First-principles data

| formula | functional | remark | result |
|---|---|---|---|
| RbLuSe<sub>2</sub>(0001) deposited on gallium arsenide (111)B | r2SCAN+rVV10 | - | work of separation 0.600 J/m²; shortest distance across 3.43 Å; interface dipole -3.46 eV |
| Fm-3m CoSi2(111) on P213 RhSi(100), fit 3 | r2SCAN+rVV10 | - | work of separation 2.75 J/m²; shortest distance across 2.25 Å; contact potential 0.614 eV |
| titanium diselenide (0001) deposited on aluminum nitride (10-10), fit 3 | r2SCAN+rVV10 with HSE06 band edges | this method failed a lab check: a barrier's change between two metals on one substrate | electron barrier 4.00 eV; hole barrier 1.65 eV |
| CdCl2 on HfS3 | HSE06 with r2SCAN's spin-orbit shift | - | calculated lower sheet's gap 1.94 eV; calculated upper sheet's gap 5.39 eV |